First-principles data

C9H5N (P-1), -0.75% isotropic strain within the (001) plane; SCC-DFTB+LJ (tight binding); calculated smallest direct gap: 3.722 eV
CoIr3Ga4 (Im-3m); BEEF-vdW; net magnetic moment: 0.07 μB per atom
HfZrCu2Ga2 (P-6m2), P-6m2 ordering, 50% unlike pairs; HISS; density of states within about 0.4 eV of the Fermi level: 0.453 states/eV per atom
LiICl2 (P63/mmc); evGW@r²SCAN; calculated smallest direct gap: 4.146 eV